Computed values

1. AuGeNbO5 (#61): DFT-r2SCAN formation energy -1.87 eV atom⁻¹
2. TeO2 (P43212): r2SCAN+D4 formation energy -1.10 eV atom⁻¹; vs lab value: formation enthalpy -322.4 kJ/mol (298 K)
3. SrScO2 (#227): DFT-r2SCAN formation energy -2.98 eV atom⁻¹
4. GaZr3N5 (#8): DFT-r2SCAN formation energy -1.50 eV atom⁻¹
5. Cs3YBi2Se6 (#12): r2SCAN+rVV10 formation energy -1.30 eV atom⁻¹
6. Fe2AlIrO6 (#58): DFT-r2SCAN formation energy -1.71 eV atom⁻¹
7. W3Be4B4 (#71): DFT-r2SCAN formation energy -0.19 eV atom⁻¹
8. ZrTi2Mo18Se24 (#2): DFT-r2SCAN formation energy -0.75 eV atom⁻¹
9. Ag2PdAl (#139): DFT-r2SCAN formation energy -0.26 eV atom⁻¹
10. MgMn4Ge3 (#62): DFT-r2SCAN formation energy -0.18 eV atom⁻¹
11. IrOs2O6 (P42/mnm): DFT-PBEsol formation energy -0.97 eV atom⁻¹
12. Cu3AlTe4 (I-42m): BEEF-vdW formation energy -0.18 eV atom⁻¹